BaZr$_{16}$C$_{12}$O$_8$ (space group R-3m, #166); r2SCAN; calculated energy band gap: 0.00 eV
SrV2O5 (space group Pmmn); HSE06; volume: 13.5 Å³/atom
Co$_4$Sc$_3$Cr$_2$V$_3$O$_{16}$ (space group P1, #1); r2SCAN; formation energy per atom: -2.48 eV atom⁻¹
Sc$_3$NiZn$_2$N (space group Fd-3m, #227); r2SCAN; shear modulus G: 63 GPa; Young's modulus E: 161 GPa